PtAu2ZrO5 [Pnma]
functional: r²SCAN+rVV10
ρ_calc: 10.69 g/cm³
energy above the lowest-energy combination of other phases: 76 meV/atom
E_coh: 5.22 eV/atom

Th3Mo2Os5 [P-6m2]
functional: r²SCAN
ρ_calc: 15.94 g/cm³
energy above the lowest-energy combination of other phases: 53 meV/atom
E_coh: 7.13 eV/atom
electronic density of states at the Fermi level N(EF): 0.99 per eV per atom

Zn4TiO5 [P21/c]
functional: r²SCAN+U
ρ_calc: 5.38 g/cm³
energy above the lowest-energy combination of other phases: 56 meV/atom
electronic density of states at the Fermi level N(EF): 0.02 per eV per atom

Al5Sb4P [Cmc21]
functional: r²SCAN+rVV10
ρ_calc: 3.99 g/cm³
energy above the lowest-energy combination of other phases: 31 meV/atom
E_coh: 3.65 eV/atom